{"compound": "4H-SiC", "space_group": "P63mc", "system": "Se on C's site, on the hexagonal site of C, net spin 0 μB at charge +2 and 1 μB at charge +1", "method": "HSE06", "remark": "such values missed their lab check", "Franck–Condon shift d_FC in charge state +2, from the geometry of charge state +1 [eV]": 0.62, "Huang–Rhys factor in charge state +2, starting from the geometry of charge state +1": 12, "effective vibrational energy ħΩ of the charge +2 state along the +2/+1 configuration coordinate [meV]": 47, "effective vibrational energy ħΩ of the charge +1 state along the +2/+1 configuration coordinate [meV]": 38, "photoluminescence linewidth at 0 K for recombination of a valence-band hole with the defect in charge state +1 [eV]": 0.47}